| crystal | case | functional | remark | C_Q(¹⁷O) [MHz] |
|---|---|---|---|---|
| reduced-density amorphous InGaZnO4 (ρ = 5.24 g cm⁻³) | O atom (bonded to 1 In, 1 Ga and 1 Zn; 3.65 Å from the defect) at interstitial H (charge +1; as a hydroxyl; nearest metals Ga at 2.3 Å, Zn at 2.6 Å, In at 2.6 Å, Zn at 3.1 Å and Zn at 3.4 Å) | LAK on r2SCAN geometries | such values missed their lab check; a learned potential made the glass | 4.77 |